Simulation summary

ordered Hf₀.₅Zr₀.₅O₂ (Pc), N_O-Ga_Hf complex, polar orthorhombic phase, Hf and Zr in alternate (001) planes, charge -1, spin 1/2, on the O site with 2 Hf and 1 Zr at a mean 2.11 Å, about C1 symmetry, nucleus: Hf with 6 O at 2.03 to 2.29 Å and 1 N at 2.22 Å, 2.22 Å from the atom with the most spin by PBEsol on HSE06 geometries (remark: this charge is never the stable one; the isotropic part lacks core polarization) => isotropic ¹⁷⁷Hf hyperfine coupling a -16.6 MHz, axial ¹⁷⁷Hf hyperfine coupling b (A∥ = a + 2b) -0.61 MHz
baddeleyite-type hafnium dioxide, Ta_Hf-La_Hf complex, charge -1, spin 1/2, about C1 symmetry, nucleus: Hf with 7 O at 2.04 to 2.24 Å, 3.5 Å from the atom with the most spin by DD-PBE0 on HSE06 geometries (remark: hardly checked against measurements for such a metal; the isotropic part lacks core polarization) => isotropic ¹⁷⁷Hf hyperfine coupling a 5.75 MHz, axial ¹⁷⁷Hf hyperfine coupling b (A∥ = a + 2b) -0.23 MHz
hafnon (hafnium(IV) silicate), vanadium at the Hf position, charge -2, spin 3/2, about C2v symmetry, nucleus: Hf with 8 O at 2.06 to 2.31 Å, 3.44 Å from the atom with the most spin, mean of 2 alike by DD-PBE0 on HSE06 geometries (remark: hardly checked against measurements for such a metal; the isotropic part lacks core polarization) => isotropic ¹⁷⁷Hf hyperfine coupling a 1.92 MHz, axial ¹⁷⁷Hf hyperfine coupling b (A∥ = a + 2b) 0.10 MHz
cubic yttrium(III) oxide (Ia3̄), Hᵢ-Hf_Y complex, charge +1, spin 1/2, on the Y site with 6 O at a mean 2.28 Å, about C1 symmetry, nucleus: Hf with 6 O at 2.11 to 2.12 Å, part of the defect, 4.42 Å from the atom with the most spin by r2SCAN on HSE06 geometries (remark: this charge is never the stable one; the isotropic part lacks core polarization) => isotropic ¹⁷⁷Hf hyperfine coupling a 6.01 MHz, axial ¹⁷⁷Hf hyperfine coupling b (A∥ = a + 2b) 0.64 MHz